First-principles data

Q: What does HSE06 give for ordered AgZnInTe1.5Se1.5 (space group P1, #1) (remark: doubtful: it includes the strain energy of another functional's geometry)?
A: The ΔE_mix vs. Cm AgZnInTe3 and Cm AgZnInSe3 is 12.00 meV/atom.